## WSeS (space group C2/m)
GFN1-xTB (tight binding) results
remark: doubtful: it relaxed to a cell whose proportions differ from the given one's by over 8%
energy relative to the C2/m order with 65% unlike pairs: 25.43 meV/atom

## WSeTe (space group C2/m), C2/m order with 55% unlike pairs
r²SCAN+D3(BJ) results
energy relative to the C2/m order with 65% unlike pairs: -1.924 meV/atom